DFT results

Crystal & System & Functional & Electron affinity [eV] \\
\hline
LiOH (anhydrous lithium hydroxide) & sheet & DFT (LDA) & 1.4 \\